First-principles data

Crystal	Symmetry	Case	Method	Remark	Surface energy [J/m2]
Cu2In	Cmcm, No. 63	(001) surface, 8.5 Å thick film	BEEF-vdW	doubtful: it includes the strain energy of another functional's geometry	0.73